[CCSD(T) with measured sublimation enthalpies] reaction 2 Al(CH3)3(g) + 5 MoO2I2(g) → Mo(s) + 4 MoOI2(g) + 2 AlI(g) + 6 CO(g) + 9 H2(g): reaction enthalpy at 298 K = 14.11 eV